Formula; Space group; Case; Theory; Remark; Result
HBr adsorbed on amorphous InGaZnO4 with 6.9 OH per nm²; -; coverage 0.86 per nm², reacted: split into Br (on Ga) and H (on O), 1 Br-H bond opened; rev-vdW-DF2//r2SCAN+rVV10; "not checked against measurements; one small patch, and a learned potential made the glass; the surface is metastable, as it has a lower form; other products may be lower"; reactive chemisorption energy, gas-phase reference (negative = exothermic) -1.90 eV
a-SiO2 with an OH site density of 4.1 sites/nm²; -; reaction OH* + pyrrole → NC4H4* + H2O, supercell area 1.45 nm², p_gas = 10 Pa; transition-state theory on ωB97M-V//r2SCAN+rVV10; "r2SCAN+rVV10 missed its lab check on sticking probabilities; an approximate top, which may be no true saddle; one patch of a glass that a learned potential made; the adsorbed and transition states count from slightly different forms of the surface; the slab has a lower form"; "common logarithm of the net per-site reaction rate in s⁻¹ at 150 °C, competition from other reactions ignored -10.7; common logarithm of the net per-site reaction rate in s⁻¹ at 250 °C, competition from other reactions ignored -8.7; common logarithm of the net per-site reaction rate in s⁻¹ at 350 °C, competition from other reactions ignored -7.4; common logarithm of the net per-site reaction rate in s⁻¹ at 450 °C, competition from other reactions ignored -6.4"
diamond cubic silicon; Fd-3m; Re_i, charge +1, atom: Re with 10 Si at 2.43 to 2.74 Å, part of the defect; r2SCAN ΔSCF; "such values missed their lab check, which had only other elements; one k-point can split like atoms by about 0.3 eV; the frozen core may make Re's shifts too large"; "ΔEB(Re 4f) relative to Re_Si (q = -1) 1.88 eV; initial-state term of ΔEB(Re 4f) (reference: Re on the Si site, defect charge -1) 1.90 eV; Re 4f XPS shift due to final-state effects (referenced to rhenium substituting for silicon in the -1 charge state) -0.02 eV"
ethylbenzene-covered Mo(110); -; 1.12 nm² cell, PhEt: ethylbenzene; r2SCAN+rVV10//rev-vdW-DF2; "not checked against measurements; a forced packing, past saturation"; average chemisorption or physisorption energy per adsorbate at 3.6 per nm², negative if bound -1.37 eV
gaseous SiOFBr; -; name: bromofluorooxosilicon; ωB97M-V//ωB97X-D3(BJ); -; "contribution of silicon 3s atomic orbitals to the molecular orbital holding the excess electron in the relaxed anion 30 %; contribution of silicon 3p atomic orbitals to the molecular orbital holding the excess electron in the relaxed anion 23 %; contribution of oxygen 2p atomic orbitals to the molecular orbital holding the excess electron in the relaxed anion 19 %; contribution of bromine 4p atomic orbitals to the molecular orbital holding the excess electron in the relaxed anion 15 %; contribution of fluorine 2p atomic orbitals to the molecular orbital holding the excess electron in the relaxed anion 5 %; fraction of the excess-electron orbital not spanned by the occupied free-atom shells at the anion equilibrium geometry 9 %"
reaction Ru(dmbd)(CO)3* → Ru(CH3C(CH)C(CH2)CH3)(CO)3* + H* on Ru(0001) precovered with 5.0 O per nm²; -; 1.59 nm² cell, dmbd: 2,3-dimethylbutadiene; harmonic transition-state theory on r2SCAN+rVV10//rev-vdW-DF2; "the same calculation in rev-vdW-DF2 missed its lab check on clean surfaces' barriers; may be too fast, as any rise to the separated fragments isn't counted"; "base-10 logarithm of the forward reaction rate constant in s⁻¹ at 200 °C 4.7; base-10 logarithm of the forward reaction rate constant in s⁻¹ at 300 °C 6.2; base-10 logarithm of the forward reaction rate constant in s⁻¹ at 400 °C 7.3; log10 γ (reaction probability per gas-phase collision with the surface, no blocking by the layer, 300 °C) 0.0"
slab model of the tetragonal Hf0.5Zr0.5O2 (001) surface (P42/nmc, free-standing, 2 cation layers); -; indexed on a 3.6 × 3.6 × 5.2 Å cell, Hf and Zr in alternate planes, in-plane lattice relaxed, with areas as cut, bare, held to its symmetry; r2SCAN+rVV10; "not checked against measurements; keeps its phase only while its symmetry is held"; "lower principal in-plane strain from the bulk's lattice (positive if tensile) -8.70 %; higher principal in-plane strain from the bulk's lattice (positive if tensile) 9.66 %; energy gained by relaxing the in-plane lattice 459.1 meV per cation"
clean (001)-oriented monoclinic HfO2 surface; -; "surface Hf atom (bonded to 5 O, and to N of the adsorbate; 0.8 Å below the adsorbate-free surface's top heavy atom) beside intact adsorbed aniline, at a coverage of 0.95/nm²"; r2SCAN on r2SCAN+rVV10 geometries; the surface is metastable, as it has a lower form; "initial-state Bader charge of Hf (no core hole) 2.60 e; QTAIM charge of Hf in the presence of the core hole, including the hole's charge 2.71 e"